Mg14InBi [P4/mmm], neutral magnesium vacancy (site 1 of 5), 32-atom cell, from the pure elements by SOGGA → defect formation enthalpy ΔHf 0.8 eV